SiGe (F-43m) with Al replacing 0.926% of the Ge atoms (2.2×10²⁰ cm⁻³), ordered alloy, neutral dopants in a periodic supercell, undoped r2SCAN lattice parameters, without SOC / LAK on r2SCAN geometries (remark: the same calculation in HSE06 missed its lab check) / calculated change in the band gap on doping (between the host-like band edges) -0.024 eV
transition state of the gas-phase reaction SiCl(CH3)3 + SiH3OSiOSiH3 → Si(CH3)3(SiCl(OSiH3)2), singlet path; second reactant: a molecular model of a twofold Si, which is a silylene; surface modeled: silica / ωB97X-D3(BJ) / magnitude of the imaginary frequency 222 cm-1 / total Hirshfeld charge on the first reactant's atoms 0.04 e
gas-phase dissociative electron attachment e⁻ + InMe3(C2H4) → InMe2(C2H4)⁻ + CH3 / ωB97M-V//ωB97X-D3(BJ) (remark: not checked against measurements) / thermochemical threshold energy at 0 K 1.84 eV
pristine Ru(0001), reaction Hf(NO3)4 → HfN4O12* (with its ring open) at a full inhibitor layer of (dimethylamino)trimethylsilane (bound by SiMe3(NMe2) → SiC5H14N* + ½ H2; 1.9 per nm²), less one molecule per cell,, in-plane cell area 1.57 nm², pressure of the gas 10 Pa / transition-state theory on rev-vdW-DF2//r2SCAN+rVV10 (remark: not checked against measurements; an upper limit; with estimated vibrations) / log10 of the reaction probability per collision (250 °C) 0.0